- cerium iron oxide (Ce₂FeO₄) (space group I4/mmm): r²SCAN density of states within about 0.2 eV of the Fermi energy 1.210 states/eV per atom, spin polarization around the Fermi energy 59.62 %, maximum atom-resolved spin moment 3.284 μB